Computed values

1. Li₂TlSe₂ [I4/mmm]: vdW-DF-cx density of states within about 0.2 eV of the Fermi energy 0.522 states/eV per atom
2. RuSi2 [Fm-3m], on the lattice of CoSi2: SevenNet-0 (machine-learned potential) (remark: without LO-TO splitting) maximum zone-center phonon frequency (no LO-TO splitting) 350 1/cm
3. cubic ZrO2 [Fm-3m]: GW (G₀W₀@PBE) calculated bandgap energy 4.77 eV; vs measured: band gap = 5.8 eV (cubic fluorite, indirect)
4. V₃Fe₈Al [P3m1]: DFT-PBE lattice parameter a 4.661 Å, c lattice constant 7.600 Å
5. MgZnTe₂ [R3m]: DFT-PBEsol calculated min. direct gap 1.413 eV
6. AgCuAl2 [R3m], +2% biaxial strain in the (11-20) plane, other dimensions held: DFT-PBE calculated bandgap energy 0.00 eV
7. MgZnCr₂O₆ [R3]: DFT-r2SCAN net magnetic moment μ 0.40 μB/atom
8. Ge₄SSe₇ [C2], (010)-plane biaxial strain: +0.5%: DFT-PBE strain-induced change in total energy 0.188 meV atom⁻¹, mean biaxial stress (tension positive) 0.206 GPa
9. W₄S₅Se₃ [P3m1]: DFT (LDA) calculated min. direct gap 1.248 eV
10. WSe₂, nanosheet: DFT-r2SCAN E_vac − E_VBM 5.34 eV
11. CrN [P-6m2], (11-20)-plane biaxial strain: +1.2%: DFT-PBE lattice parameter a 2.701 Å, c lattice constant 2.627 Å, ρ_calc 6.660 g/cm^3, mean distance to the closest neighbouring atom 2.029 Å, shortest Cr–X distance (X in the first shell) 2.029 Å, longest center-to-vertex distance in the Cr coordination polyhedron 2.044 Å; vs measured: unstrained CrN (fcc, Fm-3m): density = 6.14 g/cm³
12. ZrMoTe₄ [P-6m2]: DFT (LDA) formation enthalpy -0.49 eV per atom
13. Sn₆S₅Se [Amm2]: rev-vdW-DF2 volume 24.6 Å3/atom
14. HfO2 [P42/nmc], at 4 GPa: DFT-PBE relative volume variation -2.143 %
15. TiWAl₂Co₂ [P-4m2]: EAM (force field) energy relative to the ordered Imm2 structure -29.07 meV atom⁻¹
16. GaAl [Pm-3m]: MACE-MPA-0 (machine-learned potential) formation enthalpy 0.07 eV per atom